First-principles data

Within r²SCAN+rVV10, CuPS3 (P42/mnm) is found to have an average volume per atom of 20.4 A^3/atom.

Within HSE06 hybrid DFT, Cr12GaBa17S36 (P1, #1) is found to have an average volume per atom of 23.7 A^3/atom.